gas-phase reaction Co(guan)3 → Co(guan)2 + guan, guan: N,N'-diisopropyl-2-dimethylamidoguanidinato by r²SCAN-D4//PBE0-D3(BJ) (remark: not checked against measurements; the functionals disagree widely; a ground state's spin is unsure) -> ΔH_diss(298 K) of the bond 156.4 kJ/mol
hydroxyl-covered wurtzite-type ZnO(0001) bearing 5.6 bridge-bonded OH groups per square nanometer, C atom (in C2H6Ga; bonded to 3 H and Ga; one of 2 alike) of reacted GaMe3 (split into C2H6Ga (on O) and CH3 (on Zn)), coverage 0.92 per nm² by r²SCAN on r²SCAN+rVV10 geometries (remark: the slab has an unscreened polarization field; other products may be lower) -> Bader charge on C in the ground state -0.35 e, QTAIM charge of C in the presence of the core hole, including the hole's charge -1.21 e, core-hole-induced increase in the adsorbate's Bader electron count (overestimates CT) 0.20, difference between the highest and lowest initial-state C 1s shifts of like atoms 0.32 eV
amorphous In-Ga-Zn oxide (In:Ga:Zn = 5:1:6), In atom (neighbours O at 2.10, 2.12, 2.13, 2.19 and 2.21 Å; nearest metal Zn at 2.97 Å; 4.06 Å from the defect) at an O vacancy (charge +1; the missing O was bonded to 1 In, 1 Ga and 2 Zn; nearest metals Ga at 1.9 Å, In at 2.0 Å, Zn at 2.0 Å, Zn at 2.8 Å and Zn at 2.9 Å) by DFT (r2SCAN) (remark: not checked against measurements; a learned potential made the glass; it may ionize in a larger cell; this method's Ga and In couplings were 30 to 70% too small in two measured radicals; the isotropic part lacks core polarization; this form is never the stable one in HSE06) -> isotropic ¹¹⁵In HFCC 100 MHz, principal hyperfine parameter A_ii of ¹¹⁵In (smallest in magnitude) 98.0 MHz, principal hyperfine parameter A_ii of ¹¹⁵In (second largest in magnitude) 98.0 MHz, ¹¹⁵In A-tensor principal value (largest by absolute value) 103 MHz
InGaZnO4 quenched into the amorphous state at 3 K ps⁻¹, Ga atom (bonded to 5 O at 1.85 to 2.12 Å), defect-free, quenched sample 5 by HSE06 on r²SCAN geometries (remark: such values missed their lab check; a learned potential made the glass) -> quadrupole interaction constant C_Q of the ⁷¹Ga nucleus -8.9 MHz
amorphous indium gallium zinc oxide with an atomic ratio of In:Ga:Zn = 2:1:1, In atom (bonded to 6 O; 3.85 Å from the defect) at interstitial H (charge -1; as H on metal; nearest metals Zn at 1.6 Å, In at 2.0 Å, In at 2.4 Å, Zn at 2.8 Å and Ga at 3.7 Å) by LAK on r²SCAN geometries (remark: such values missed their lab check, which had only other elements; a learned potential made the glass; usually not the lowest form at this charge; includes a lasting rearrangement of the glass) -> ¹¹⁵In NMR quadrupolar coupling parameter C_Q -158 MHz
amorphous In-Zn oxide (In:Zn = 2:1), 24 Zn atoms, defect-free, quenched sample 2 by DFT (r2SCAN) (remark: not checked against measurements; a learned potential made the glass) -> mean initial-state Zn 1s BE shift of the 21 atoms with 4 O nearest neighbors (vs. the overall Zn mean) 0.05 eV, mean initial-state Zn 1s BE shift of the 3 atoms with 5 O nearest neighbors (vs. the overall Zn mean) -0.38 eV
the gas-phase dissociation CuCl(OH2) → CuCl + H2O by CCSD(T)//ωB97X-D3(BJ) (remark: not checked against measurements) -> bond dissociation energy (BDE) at 0 K 1.29 eV
aqueous cleavage of the Si-N bond of SiF-NH at a corner of the cage Si4(NH)6, whose other corners bear H (a cluster model of silicon nitride) by water, 3 further explicit waters, in pure water, associative path by ωB97M-V/SMD//B3LYP-D4 (remark: this method missed its lab check; ωB97M-V's Si-N barriers are far below those from measured etch rates) -> in vacuo electronic energy contribution to the free energy of activation at 25 °C 64.5 kJ/mol, solvation part of ΔG_act (continuum model, T = 25 °C) -35.9 kJ/mol, ΔZPE‡ at 25 °C 0.6 kJ/mol, thermal enthalpy contribution to the Gibbs free energy of activation at 25 °C -2.2 kJ/mol, -TΔS term in the Gibbs free energy barrier at 25 °C 49.6 kJ/mol